We ran PET-OMAD-S (machine-learned potential) on silicon-site gallium (site 1 of 3) in tetragonal Cu2ZrHfSi4 (No. 99) (1 of 16 replaced) and found that its substitution energy is 0.5 eV.